DFT results

gaseous TiO(OH)⁻ (triplet, anion of: hydroxooxotitanium) was studied in PBE0-D3(BJ)//ωB97X-D3(BJ) (remark: the singlet is spin-contaminated, so the true gap may differ much; a ground state's spin is unsure), where its S–T gap E_singlet − E_triplet (without ZPVE) equals 0.03 eV. Within LAK on r²SCAN geometries, an O atom (bonded to 1 In and 2 Ga at 1.88 to 2.15 Å) in a-InGaZnO (In:Ga:Zn = 2:1:1) (defect-free quenched configuration #5) (remark: such values missed their lab check; a learned potential made the glass) is found to have an oxygen-17 quadrupolar coupling C_Q of 4.13 MHz. Interstitial Cl in HfSiO4 (space group I41/amd) was studied in r²SCAN (remark: the spin is unsure; a lower state may be missing; the guest may have taken a host atom's site), where its number of unpaired electrons (q = -3) equals 0.0. Randomly located oxygen interstitial defects (O_i) in Ni2Al3 (space group P-3m1, No. 164) (defect-to-lattice-site ratio 6.0:100, initial position set by a DFT site search, no thermal displacements, directional average) was studied in LDA + Kubo-Greenwood on PBEsol geometries (remark: not checked against measurements; the interstitials may not be on their most stable site; another site could change it twofold or more; many interstitials left their starting site; not fully relaxed), where its residual (zero-temperature) resistivity equals 89.6 uOhm cm and its ρ_res/c (c = defect concentration) equals 15 μΩ cm per % of sites.